crystal	symmetry	case	theory	remark	result	experiment
sodium tantalate	R3c, rhombohedral	-	SCAN	doubtful	hole mass (harmonic mean over directions) 4.464 m_e	-
CsKCAs2	C2/m, monoclinic	4:4 superlattice	r2SCAN meta-GGA	doubtful	hole mass (harmonic mean over directions) 1.192 m_e	-
BaMgPH	P3m1	-	r2SCAN meta-GGA	-	hole mass (harmonic mean over directions) 0.645 m_e	-
Cu2C2N2SeS	Pm, monoclinic	1:1 superlattice	PBEsol+D3(BJ)	-	hole mass (harmonic mean over directions) 0.641 m_e	-
yttrium tantalum niobium oxide (Y2TaNbO8)	I-4, tetragonal	1:1 superlattice	r2SCAN meta-GGA	doubtful	hole mass (harmonic mean over directions) 2.095 m_e	-
Rb2TeSeS4	P1, triclinic	-	DFT (PBEsol)	doubtful	hole mass (harmonic mean over directions) 1.266 m_e	-
Sr2Y2Cu2SeSTe4	Amm2, orthorhombic	-	r2SCAN meta-GGA	-	hole mass (harmonic mean over directions) 0.389 m_e	-
Ga2Te3	I41md	-	DFT (PBEsol)	-	hole mass (harmonic mean over directions) 0.285 m_e; median energy of the optical transitions 3.897 eV	Ga2Te3 (α, cubic, F-43m): hole mass 0.23 m_e
lead zirconate	Amm2, orthorhombic	-	vdW-DF-C09	-	hole mass (harmonic mean over directions) 0.595 m_e	-
SnPbBi2O4Cl2	Amm2, orthorhombic	-	DFT (PBEsol)	doubtful	hole mass (harmonic mean over directions) 1.526 m_e	-
NaLiCa2Cl6	R3	1 + 1 superlattice	HSE06 hybrid DFT	-	hole mass (harmonic mean over directions) 1.388 m_e	-
CaMgPb2P4	I-4	1 + 1 superlattice	TASK	-	hole mass (harmonic mean over directions) 0.486 m_e	-